Computed values

the gas-phase reaction RhH(PF3)4 → RhH(PF3)3 + PF3 was studied in ωB97M-V//PBE0-D3(BJ) (remark: not checked against measurements), where its ΔG (500 K, 1 bar) equals 25 kJ mol⁻¹ and its ΔG (700 K, 1 bar) equals -16 kJ mol⁻¹.
Within ωB97M-V//PBE0-D3(BJ), the gas-phase reaction GaH3(py) → GaH3 + pyridine (py: pyridine) (remark: this method missed its lab check) is found to have a ΔG (500 K, 1 bar) of 21 kJ mol⁻¹ and a ΔG (700 K, 1 bar) of -7 kJ mol⁻¹.
Within ωB97M-V//PBE0-D3(BJ), the gas-phase reaction Ge(C5Me5)2 → Ge(C5Me5) + C5Me5 (remark: not checked against measurements) is found to have a ΔG (500 K, 1 bar) of 146 kJ mol⁻¹ and a ΔG (700 K, 1 bar) of 105 kJ mol⁻¹.
Within ωB97M-V//PBE0-D3(BJ), the gas-phase reaction Ni(CO)3(PH3) → Ni(CO)2(PH3) + CO (remark: this method missed its lab check; unsure, as CCSD(T) disagrees) is found to have a ΔG (500 K, 1 bar) of 23 kJ mol⁻¹ and a ΔG (700 K, 1 bar) of -10 kJ mol⁻¹.